Simulation summary

Within HISS, missing O atom with 2 F atoms added, near the boundary of amorphous Al2O3 on amorphous In3GaZn2O8 (a-Al2O3 side of interface 1, d = 0.4 Å) (remark: one site in one model; shallow levels aren't counted) is found to have a charge state stable throughout the band gap of amorphous In3GaZn2O8 of 0.00 e. Within DFT-r2SCAN, an O vacancy with added 2 F near the interface of amorphous HfO2 on amorphous In3GaZn2O8 (6.4 Å into the amorphous In3GaZn2O8 from interface 1) (remark: one site in one model; shallow levels aren't counted) is found to have a charge state stable throughout the band gap of amorphous In3GaZn2O8 of 0.00 e.